{"formula": "LaNiAl4Ge2", "sg": "R-3m", "xc": "r2SCAN", "CIE 1976 lightness": 76, "colour parameter a*": -2, "CIELAB b* (+ yellow, − blue)": 3, "C* value in CIELAB color space": 4}
{"formula": "cesium indium selenide CsInSe2", "sg": "C2/c, #15", "xc": "r2SCAN+rVV10", "bulk/shear modulus ratio": 2.42, "longitudinal speed of sound [km s⁻¹]": 2.79, "transverse wave speed c_T [km s⁻¹]": 1.44, "average sound velocity [km s⁻¹]": 1.61, "T_Debye [K]": 146, "minimum lattice thermal conductivity [W m⁻¹ K⁻¹]": 0.29}